Calculated properties

With GGA-PBE, we obtain for a cubic BN(1 1 0) slab (space group F4̄3m) (16.7 Å film) a surface energy σ of 2.8 J/m².

Calculations on a 2H-AlN(101̄0) slab (5.4 Å film) with PBEsol+D3(BJ) (remark: doubtful: it includes the strain energy of another functional's geometry) yield a surface energy σ of 2.6 J/m².